Simulation summary

compound, case, functional, remark, result
otherwise H-terminated Si(110), "reaction B(CH3)3(g) → B(CH3)2* + CH3* (dissociative adsorption) at two bonded surface atoms (bare Si and bare Si), 1.25 nm² supercell", RPBE//r2SCAN+rVV10, r2SCAN+rVV10 missed its lab check on barriers, activation energy from the adsorbed state 0.58 eV; TS energy vs. separated reactants 0.80 eV; reverse barrier 1.73 eV; effective energy barrier (largest climb from any state to any later state on the path) 0.80 eV
"methylated amorphous SiO2 (a model of SiOCH), with 2.8 Si-CH3 and 1.4 OH per nm²", "reaction O-H* + Si2H6 → O-SiH3* + SiH4, 1.45 nm² cell", rev-vdW-DF2//r2SCAN+rVV10, r2SCAN+rVV10 missed its lab check on barriers; one patch of a glass that a learned potential made; the slab may have a lower form, activation barrier from the adsorbed state 1.82 eV; apparent activation energy relative to the separated reactants 1.40 eV